Computed values

According to HSEsol, tetragonal Ba2YBiO6 in P4/mmm has a calculated band gap of 1.85 eV.
According to rVV10, rhombohedral PdCoGe4 in R-3m (at 10 GPa) has a calculated band gap of 0.00 eV.